Calculated properties

F-exchanged α-quartz SiO2(0001) (9.7 geminal silanols per nm², 6.3 OH→F exchanges per nm²), one impact of a neutral 50 eV Ar atom, incident along the normal, aimed at a point 0.1 Å from the highest Si atom, on a line that passes 1.10 Å from F 0.1 Å above the top and 1.50 Å from O 0.4 Å below the top, slab at 0 K / r2SCAN molecular dynamics (remark: one trajectory, not a mean) / greatest depth of the Ar (below the host's highest atom, negative above it): -0.03 Å / closest approach of the projectile to any F atom: 1.58 Å / closest approach of the projectile to any H atom: 1.87 Å / closest approach of the projectile to any O atom: 1.75 Å / closest approach of the projectile to any Si atom: 1.47 Å / greatest recoil energy of any of the slab's Si atoms: 9.88 eV
fluorinated m-HfO2(-111) (18.3 F/nm²), one impact of a neutral 75 eV Ar atom, incident along the normal, aimed at a point 0.1 Å from the middle of the widest gap between the top atoms, on a line that passes 1.73 Å from F 1.0 Å above the top and 1.85 Å from F 0.3 Å above the top, slab at 0 K / r2SCAN molecular dynamics (remark: one trajectory, not a mean) / greatest depth of the Ar (below the host's highest atom, negative above it): -0.65 Å / closest approach of the projectile to any F atom: 1.51 Å / closest approach of the projectile to any Hf atom: 1.31 Å / closest approach of the projectile to any O atom: 1.87 Å / greatest recoil energy of any of the slab's O atoms: 1.44 eV / greatest recoil energy of any of the slab's Hf atoms: 27.76 eV
rearranged form of amorphous Al2O3 with F, one impact of a neutral 15 eV Ar atom, incident along the normal, aimed at a point 0.1 Å from the highest Al atom, on a line that passes 0.84 Å from F 1.3 Å above the top and 0.10 Å from Al at the top, slab at 0 K / r2SCAN molecular dynamics (remark: one trajectory, not a mean; a learned potential made the glass) / greatest depth of the Ar (below the host's highest atom, negative above it): -1.37 Å / closest approach of the projectile to any Al atom: 1.97 Å / closest approach of the projectile to any F atom: 1.78 Å / closest approach of the projectile to any O atom: 2.18 Å / greatest recoil energy of any of the slab's Al atoms: 1.71 eV / greatest recoil energy of any of the slab's O atoms: 1.05 eV
clean Ge(100)-p(2×2) with buckled dimers, one impact of a neutral 50 eV Ar atom, θin = 0°, aimed 0.1 Å from the midpoint of the largest gap between the top atoms, along a line 1.88 Å from Ge 1.6 Å deeper than the top and 0.26 Å from Ge 3.0 Å deeper than the top, surface at 0 K / r2SCAN molecular dynamics (remark: one trajectory, not a mean) / greatest depth of the Ar (below the host's highest atom, negative above it): 1.83 Å / closest approach of the projectile to any Ge atom: 1.34 Å / greatest recoil energy of any of the slab's Ge atoms: 34.71 eV
β-Si3N4(0001) with 6.0 NH2 and 6.0 NH per nm², after adding 5.3 HCl per nm², one impact of a neutral 25 eV Ar atom, incident along the normal, on a line that passes 1.56 Å from Cl 2.5 Å above the top and 0.60 Å from H 0.7 Å above the top, slab at 0 K / r2SCAN molecular dynamics (remark: one trajectory, not a mean) / greatest depth of the Ar (below the host's highest atom, negative above it): 0.56 Å / closest approach of the projectile to any Cl atom: 2.00 Å / closest approach of the projectile to any H atom: 1.82 Å / closest approach of the projectile to any N atom: 2.12 Å / closest approach of the projectile to any Si atom: 2.12 Å / greatest recoil energy of any of the slab's Si atoms: 1.29 eV
pristine Si0.5Ge0.5(100) in the p(2×2) asymmetric-dimer configuration, one impact of a neutral 35 eV Ar atom, incident along the normal, aimed at a point 0.1 Å from the highest atom, which is Ge, on a line that passes 0.09 Å from Ge at the top and 1.84 Å from Ge 1.7 Å below the top, slab at 0 K / r2SCAN molecular dynamics (remark: the slab is thin for this impact; one trajectory, not a mean) / greatest depth of the Ar (below the host's highest atom, negative above it): -1.19 Å
bare (110) face of Cu, one impact of a neutral 25 eV Ar atom, normal incidence, impact parameter 1.25 Å to a topmost Cu and 1.01 Å to a second Cu 1.1 Å below the top, T = 0 K / r2SCAN molecular dynamics (remark: one trajectory, not a mean) / greatest depth of the Ar (below the host's highest atom, negative above it): -0.04 Å / closest approach of the projectile to any Cu atom: 1.55 Å / greatest recoil energy of any of the slab's Cu atoms: 8.22 eV
bare (100)-oriented MgO surface, one impact of a neutral 50 eV Ar atom, incident along the normal, aimed at a point 0.1 Å from the middle of the widest gap between the top atoms, on a line that passes 1.40 Å from O at the top and 1.45 Å from Mg at the top, slab at 0 K / RPBE molecular dynamics (remark: not checked against measurements; one trajectory, not a mean) / greatest depth of the Ar (below the host's highest atom, negative above it): 1.92 Å / greatest recoil energy of any of the slab's atoms: 6.10 eV